Computed values

At the DFT-r2SCAN level, Ni3GeB in P63/mmc shows an average volume per atom of 10 Å^3/atom.
According to DFT-r2SCAN, EuPdGa3 in Cmcm has an average volume per atom of 19 Å^3/atom.
At the DFT-r2SCAN level, Ti2VMo5 in I4/mmm shows an average volume per atom of 15 Å^3/atom.
According to r2SCAN+rVV10, Na3MnCr2Te6 in C2/m has an average volume per atom of 26 Å^3/atom.